* BaHfN2 (No. 129): strained cells' stresses (r2SCAN) longitudinal modulus, as AMSET was given it 172 GPa
* CdGa4As4S (No. 160): strained cells' stresses (r2SCAN+rVV10) longitudinal modulus, as AMSET was given it 125 GPa